WZ AlAs | RPBE | GH: 38.22 GPa | Hill Young's modulus EH: 95.52 GPa | elastic tensor component C11: 119.5 GPa | elastic tensor component C12: 41.49 GPa | elastic tensor component C13: 28.76 GPa; vs lab value: AlAs (F-43m): shear modulus = 42.4 GPa, Young's modulus = 116 GPa
tetragonal CoFeLi2P2 [P-4m2, #115] | WC | density of states within about 0.2 eV of the Fermi energy: 0.240 states/eV per atom
cubic BiCsO3 [Pm-3m, #221], [001] axis strained uniaxially by -0.8% | PET-OMat-S (machine-learned potential) | cell volume per atom: 17.2 Å^3/atom
InAlAsSb [Pmm2], +3.6% uniaxial strain along [001] | MACE-MPA-0+D3(BJ) (machine-learned potential) | lowest zone-center optical phonon frequency (negative if imaginary): 52.52 cm⁻¹
CuInO2 [P3m1], +3% uniaxial strain along [0001] | PBEsol | calculated electronic band gap: 0.00 eV
hexagonal AuSn [P63mc, #186], in the unit cell of SnGe | r²SCAN+SOC | calculated electronic band gap: 0.00 eV; vs lab value: unstrained AuSn (B8_1, P63/mmc): band gap = 0 eV (a metal, no gap)
cubic SnSi3C4 [P-43m, #215], [111] axis strained uniaxially by -1.6% | MACE-MPA-0 (machine-learned potential) | total energy per atom referenced to zero strain: 3.296 meV per atom | axial stress under uniaxial loading (tensile positive): -5.598 GPa
orthorhombic CuNiHf2 [Amm2, #38], +1% (001) biaxial strain | PBEsol (remark: doubtful) | mean biaxial stress (tension positive): 2.103 GPa
hexagonal SnGe [P63mc, #186], uniaxial strain ∥ [0001]: +2.4%, transverse dimensions constant | MACE-MPA-0 (machine-learned potential) | lowest zone-center optical phonon frequency (negative if imaginary): 45.91 cm⁻¹
rhombohedral Bi4S3Te3 [R3m, #160] | PBE+D3(BJ) | unit-cell parameter a: 4.187 Å | unit cell dimension c: 57.62 Å | density: 7.487 g/cm³ | ⟨dNN⟩: 2.953 Å
tetragonal MgSrF4 [P4/mmm, #123] | HSE06 | calculated electronic band gap: 7.79 eV
orthorhombic Ta3ZrSi4 [Pmm2, #25], under 12 GPa pressure | PET-OMAD-S (machine-learned potential) (remark: doubtful: it relaxed to a cell whose proportions differ from the given one's by over 8%) | cell volume per atom: 15.1 Å^3/atom
monoclinic Mo4S3Te5 [Cm, #8] | rev-vdW-DF2 | calculated Eg (direct): 0.288 eV
HfTiSi4 [Amm2], +1.5% uniaxial strain along [100], other dimensions held | PET-OMat-S (machine-learned potential) | total energy per atom referenced to zero strain: 2.760 meV per atom | axial stress under uniaxial loading (tensile positive): 3.755 GPa
Sc2InN3 [P-3m1], -2% uniaxial strain along [0001] | PBEsol | directional harmonic mean hole mass ⟨1/mh*⟩⁻¹: 0.553 m_0 | total energy per atom referenced to zero strain: 5.057 meV per atom | axial stress under uniaxial loading (tensile positive): -6.876 GPa
Mg5S3Se2 [R3m] | PBEsol | density: 2.607 g/cm³ | ⟨dNN⟩: 2.475 Å | unit-cell parameter a: 4.081 Å | unit cell dimension c: 49.77 Å | average nearest-neighbor distance at the 4-coordinate Mg site: 2.496 Å
orthorhombic Pb3SeO6 [Cmcm, #63], in the unit cell of Pb3SO6 | r²SCAN+rVV10 | ⟨dNN⟩: 1.954 Å | average nearest-neighbor distance at the 4-coordinate Se site: 1.642 Å
Zn2SnGeN4 [Pc], at 7.5 GPa | PBE | cell volume per atom: 12.2 Å^3/atom
Pt2Cu3Al5 [P4/mmm] | PBE | unit-cell parameter a: 3.143 Å | unit cell dimension c: 14.19 Å | density: 8.478 g/cm³ | ⟨dNN⟩: 2.622 Å
cubic AlGa2Mn [Fm-3m, #225], in the unit cell of MnPt2Al | PBE | ⟨dNN⟩: 2.683 Å | average nearest-neighbor distance at the 8-coordinate Ga site: 2.683 Å
K2NaAsCl6 [Fm-3m], at 2 GPa | r2SCAN | cell volume per atom: 25.4 Å^3/atom
trigonal AlGa2As3 [P3m1, #156] | PBE+D3(BJ) | calculated electronic band gap: 0.76 eV
HfZr2SiN2 [Amm2] | PBE | calculated electronic band gap: 0.00 eV
trigonal AlInSb2 [P3m1, #156] | r2SCAN | cell volume per atom: 32.2 Å^3/atom